Cu₄SnSiTe₆ in P1, triclinic | HSE06 | theoretical lowest direct bandgap: 0.65 eV | theoretical band gap in the presence of spin-orbit coupling: 0.32 eV
KLiCuPO₄ in P3₂, trigonal | HSE06 | theoretical lowest direct bandgap: 4.64 eV | D_calc: 3.19 g cm⁻³ | energy above the convex hull of competing phases: 81 meV/atom